DFT results

Sc2AlN3 (Immm, #71); DFT-r2SCAN; cell length a: 3.067 Å; length of lattice vector b: 4.436 Å; lattice parameter c: 9.191 Å; density: 4.220 g/cc; mean nearest-neighbour distance: 2.129 Å
Ti2InCN2 (Cm), +2% uniaxial strain along [100]; DFT-PBE; cell length a: 14.06 Å; length of lattice vector b: 3.116 Å; lattice parameter c: 6.305 Å; density: 6.201 g/cc; mean nearest-neighbour distance: 2.149 Å; shortest C–neighbor distance in the first coordination shell: 2.063 Å
Y2GeSnO7 (Cm), -1.5% biaxial strain in the (010) plane; DFT-PBE; cell length a: 6.812 Å; length of lattice vector b: 9.601 Å; lattice parameter c: 5.198 Å; density: 4.796 g/cc; mean nearest-neighbour distance: 1.920 Å; shortest Ge–neighbor distance in the first coordination shell: 1.744 Å
In3Al2As2Sb3 (Imm2, #44); DFT-PBE; cell length a: 4.435 Å; length of lattice vector b: 4.457 Å; lattice parameter c: 31.43 Å; density: 4.883 g/cc; mean nearest-neighbour distance: 2.671 Å; shortest In–neighbor distance in the first coordination shell: 2.695 Å
HfPtS2Se2, sheet; DFT-r2SCAN; cell length a: 3.659 Å; length of lattice vector b: 6.064 Å; mean nearest-neighbour distance: 2.474 Å; thickness between the outermost atoms: 3.183 Å; shortest Pt–neighbor distance in the first coordination shell: 2.417 Å; distance from platinum to the furthest atom in its first coordination sphere: 2.535 Å
hexagonal diplatinum silicide; DFT-PBEsol; cell length a: 6.491 Å; lattice parameter c: 3.544 Å; density: 16.11 g/cc; mean nearest-neighbour distance: 2.420 Å; shortest Si–neighbor distance in the first coordination shell: 2.371 Å; distance from silicon to the furthest atom in its first coordination sphere: 2.521 Å [experiment: a = 6.525, c = 3.603 Å (C22), density 16.271 g/cm³ (β, Fe2P type, X-ray density)]
WMoS2Te2 (P-6m2); PBE+D3(BJ); cell length a: 3.307 Å; lattice parameter c: 12.98 Å; density: 8.091 g/cc; mean nearest-neighbour distance: 2.567 Å
InAlN2 (P3m1, #156); DFT-PBE; cell length a: 3.345 Å; lattice parameter c: 16.40 Å; density: 5.324 g/cc; mean nearest-neighbour distance: 1.992 Å
thallium indium disulfide-II (R-3m, #166); DFT-PBEsol; cell length a: 3.838 Å; lattice parameter c: 21.92 Å; density: 6.829 g/cc; mean nearest-neighbour distance: 2.764 Å; shortest S–neighbor distance in the first coordination shell: 2.641 Å; distance from sulfur to the furthest atom in its first coordination sphere: 2.641 Å [experiment: a = 3.83, c = 22.23 Å (α-NaFeO2 type, normal conditions, quenched high-pressure phase)]
Hf2Ti3SiCN3 (Imm2, #44), at 3 GPa; DFT-PBEsol; cell length a: 3.120 Å; length of lattice vector b: 4.409 Å; lattice parameter c: 17.91 Å; density: 7.854 g/cc; mean nearest-neighbour distance: 2.134 Å; shortest C–neighbor distance in the first coordination shell: 2.089 Å
La2ScTaO7 (Cmmm, #65); DFT-PBE; cell length a: 7.505 Å; length of lattice vector b: 10.98 Å; lattice parameter c: 3.885 Å; density: 6.389 g/cc; mean nearest-neighbour distance: 2.151 Å
Al2NP (R3m); DFT-PBEsol; cell length a: 3.447 Å; lattice parameter c: 17.43 Å; density: 2.747 g/cc; mean nearest-neighbour distance: 2.027 Å
WGeSiO6 (P2, #3); DFT-PBE; cell length a: 4.687 Å; length of lattice vector b: 6.453 Å; lattice parameter c: 5.338 Å; density: 4.267 g/cc; mean nearest-neighbour distance: 1.705 Å; angle β between the conventional lattice vectors a and c: 113.5 °
SnMgO2 (Imma); rev-vdW-DF2; cell length a: 5.520 Å; length of lattice vector b: 5.575 Å; lattice parameter c: 8.807 Å; density: 4.289 g/cc; mean nearest-neighbour distance: 2.058 Å; shortest O–neighbor distance in the first coordination shell: 2.002 Å
B2 CuZr, ε_biax = -3% in the (111) plane; DFT-PBE; cell length a: 3.245 Å; density: 7.544 g/cc; mean nearest-neighbour distance: 2.768 Å; shortest Zr–neighbor distance in the first coordination shell: 2.768 Å; distance from zirconium to the furthest atom in its first coordination sphere: 2.931 Å; out-of-plane strain ε⊥ for the (111) orientation: 3.496 % [experiment: unstrained CuZr (CsCl type, Pm-3m): a = 3.262 Å; unstrained CuZr (amorphous, metallic glass): density 7.33 g/cm³]
tellurium (Pm-3m, #221), at 4 GPa; DFT-PBEsol; cell length a: 3.080 Å; density: 7.250 g/cc; mean nearest-neighbour distance: 3.080 Å; shortest interatomic distance involving Te: 3.080 Å [experiment: Te (metallic, P3121) at ambient pressure: density 6.25 g/cm³ (293 K)]
CaMnGeO5 (C2/c, #15); PBE+U; cell length a: 6.663 Å; length of lattice vector b: 8.859 Å; lattice parameter c: 7.111 Å; angle β between the conventional lattice vectors a and c: 114.4 °
In4AlP2Sb3 (Imm2, #44), ε_biax = +0.5% in the (001) plane; DFT-r2SCAN; cell length a: 4.402 Å; length of lattice vector b: 4.432 Å; lattice parameter c: 30.82 Å; density: 5.046 g/cc; mean nearest-neighbour distance: 2.665 Å; shortest Al–neighbor distance in the first coordination shell: 2.491 Å
Na2NiCl4 (I4_1/amd, #141), ε_biax = +4.5% in the (001) plane; DFT-PBEsol; cell length a: 8.120 Å; lattice parameter c: 9.875 Å; density: 2.514 g/cc; mean nearest-neighbour distance: 2.393 Å; shortest Ni–neighbor distance in the first coordination shell: 2.254 Å; distance from nickel to the furthest atom in its first coordination sphere: 2.254 Å
PtPdTe2Se2 (P3m1); DFT-PBEsol; cell length a: 3.909 Å; lattice parameter c: 19.62 Å; density: 9.138 g/cc; mean nearest-neighbour distance: 2.598 Å; shortest Pt–neighbor distance in the first coordination shell: 2.570 Å; distance from platinum to the furthest atom in its first coordination sphere: 2.651 Å
Zn8S7Se (P3m1); DFT (LDA); cell length a: 3.760 Å; lattice parameter c: 24.61 Å; density: 4.554 g/cc; mean nearest-neighbour distance: 2.295 Å
SnSi2Ge3 (P3m1, #156), at 1 GPa; DFT-PBEsol; cell length a: 4.027 Å; lattice parameter c: 9.911 Å; density: 4.685 g/cc; mean nearest-neighbour distance: 2.420 Å; shortest Ge–neighbor distance in the first coordination shell: 2.371 Å; distance from germanium to the furthest atom in its first coordination sphere: 2.625 Å
MgZnSnSe4 (I-4, #82); DFT-PBEsol; cell length a: 5.772 Å; lattice parameter c: 11.11 Å; density: 4.702 g/cc; mean nearest-neighbour distance: 2.484 Å; shortest Sn–neighbor distance in the first coordination shell: 2.556 Å; distance from tin to the furthest atom in its first coordination sphere: 2.556 Å
SbBP2 (P3m1, #156); PBE+D3(BJ); cell length a: 3.404 Å; lattice parameter c: 19.86 Å; density: 4.863 g/cc; mean nearest-neighbour distance: 2.229 Å